Computed values

With r2SCAN+D3(BJ), we obtain for Ta2CSe2 (No. 12) a lattice parameter a of 5.754 Å, a cell parameter along the b axis of 3.319 Å, a unit cell dimension c of 9.254 Å, a crystal density of 10.22 g/cm^3, a nearest-neighbor distance averaged over all atoms of 2.382 Å and an average distance from Se to its 3 nearest neighbors of 2.606 Å.